First-principles data

compound  case  method  remark  quadrupole coupling C_Q of ²H [MHz]  field-gradient asymmetry η
amorphous InGaZnO4 of low density (4.75 g/cm³)  H atom (neighbours Zn at 1.88 Å (which has 4 O), In at 1.89 Å (4 O); nearest O at 2.73 and 3.15 Å) at two interstitial H from a split H2 (charge 0; as one H on metal and a hydroxyl; the metals nearest to either H are Zn at 1.9 Å, In at 1.9 Å, Ga at 2.4 Å, In at 2.5 Å and Zn at 3.2 Å)  DFT (r2SCAN)  such values missed their lab check, which had only other elements; a learned potential made the glass  0.048  0.22
amorphous Ga-Zn oxide (Ga:Zn = 1:1)  H atom (neighbours Zn at 1.64 Å (which has 3 O), Zn at 1.66 Å (3 O); nearest O at 2.47 and 2.57 Å) at an O vacancy with one H 4.0 Å away (charge -1; as H on metal; the missing O was bonded to 2 Ga and 2 Zn; the metals nearest to the vacant site are Ga at 1.3 Å, Zn at 1.8 Å, Zn at 2.1 Å, Zn at 3.2 Å and Zn at 3.4 Å)  DFT (r2SCAN)  such values missed their lab check, which had only other elements; a learned potential made the glass; metals trap two of the electrons  0.072  0.36